Simulation summary

CsK2CdF5 in Immm by HSEsol → theoretical electronic band gap 6.24 eV
BaMgH4 in Cmcm, (110) surface, 7.9 Å film by HSE06 → theoretical electronic band gap 3.12 eV
orthorhombic Ni$_{2}$TiHf$_{2}$ in Immm by HSE06 → theoretical electronic band gap 0.00 eV
tetragonal Al$_{5}$Ta$_{4}$ in I4/mmm, (100) surface plane, slab thickness = 8.8 Å by r²SCAN → theoretical electronic band gap 0.00 eV